First-principles data

tetragonal Bi2RuFeO6 (space group P4/mmm, no. 123), pressure: 20 GPa / DFT (LDA) / net spin moment 0.44 Bohr magnetons per atom
monoclinic VSnPtSe6 (space group Cm, no. 8), collinear AFM, moments changing sign from one (001) plane to the next / r2SCAN+D3(BJ) / net spin moment 0.00 Bohr magnetons per atom
MnTiSb2 (space group P-3m1), spins 120° spiral / DFT-PBEsol / net spin moment 0.00 Bohr magnetons per atom
trigonal MnNiCl6 (space group P-31m, no. 162) / vdW-DF-cx / net spin moment 0.62 Bohr magnetons per atom
cubic InFeIr2 (space group Fm-3m, no. 225), constrained to the MgFeIr2 lattice / SOGGA / net spin moment 1.05 Bohr magnetons per atom
hexagonal Mo3Co2Ni (space group P-6m2, no. 187) / PBEsol+SOC / net spin moment 0.16 Bohr magnetons per atom
CsNaMnCl4Br2 (space group I-4m2) / TASK / net spin moment 0.33 Bohr magnetons per atom
Heusler Mn2VAl / DFT-PBEsol (remark: doubtful) / net spin moment 0.49 Bohr magnetons per atom [experimental value: saturation moment per atom = 0.485 μB (L21, 5 K)]
tetragonal FeIr6Cu (space group P4/mmm, no. 123) / DFT-PBEsol / net spin moment 0.36 Bohr magnetons per atom
PrFe2C2 (space group I4/mmm) / PBEsol+SOC / net spin moment 0.31 Bohr magnetons per atom
Co5Cu4Ge2Sb (space group P3m1) / DFT-PBEsol / net spin moment 0.34 Bohr magnetons per atom
rhombohedral EuCa6 (space group R-3, no. 148), +2.4% biaxial strain in (0001), no Poisson relaxation / DFT-HSE06 / net spin moment 1.19 Bohr magnetons per atom
fcc iron, -1.5% axial strain along [110] at fixed cross-section / AM05 / net spin moment 1.22 Bohr magnetons per atom [experimental value: Fe (fcc, Fm-3m): saturation moment per atom = 2.5 μB (film, metastable fcc, epitaxial, high-spin, lattice constant 3.65 A)]
tetragonal Mn4Fe (space group I4/m, no. 87) / DFT-PBEsol (remark: doubtful: it relaxed to a cell whose proportions differ from the given one's by over 8%) / net spin moment 1.10 Bohr magnetons per atom
rutile vanadium dioxide, sheared by +0.75% between the [110] and [001] axes / vdW-DF / net spin moment 0.33 Bohr magnetons per atom
tetragonal Sc4FeCo (space group P4/mmm, no. 123) / BEEF-vdW / net spin moment 0.13 Bohr magnetons per atom